Computed values

At the r²SCAN level, Ge segregant at the O-terminated Ir(111)/SiO2(0001) coincidence interface (SiO2 as α-quartz) (one solute atom per 0.83 nm², matched at 13:4 surface cells, rotated by 13.9°, SiO2 strained by -0.4% and -0.4%) (remark: not checked against measurements; an idealized interface, with no sites tried inside the SiO2; the partner has distorted; may depend strongly on the coverage; the fracture surfaces are metastable; the bare oxygen-rich face may have a lower form) shows a solute segregation energy to the free Ir fracture surface relative to a substitutional site in bulk Ir (negative if bound) of -1.89 eV.